When the aqueous conversion of [Ce(C2O4)2(OH)(H2O)4]²⁻ (capped square antiprismatic, doublet, ligand bound by 4 carboxyl O) to [Ce(C2O4)2(OH)(H2O)]²⁻ (trigonal prismatic, doublet, ligand bound by 4 carboxyl O) (balanced by liquid water; ligand, in any protonation state: oxalate) is calculated with ωB97M-V/SMD//B3LYP-D4 with 12 explicit outer waters and a learned potential's vibrations (remark: not checked against measurements; unsure by about 10 kJ/mol), the standard Gibbs energy change at 25 °C is 45.0 kJ mol⁻¹. We ran r2SCAN-D4/SMD//B3LYP-D4 with no outer waters on the aqueous conversion of [Sb(H2PO4)2(OH)(H2O)] (seesaw, singlet, ligand bound by 2 phosphoryl O, protonated at phosphoryl O ×4) to [Sb(H2PO4)2(OH)(H2O)2] (square pyramidal, singlet, ligand bound by 2 phosphoryl O, protonated at phosphoryl O ×4) (balanced by liquid water; ligand, in any protonation state: phosphate) (remark: not checked against measurements) and found that its standard Gibbs energy change at 25 °C is -0.7 kJ mol⁻¹.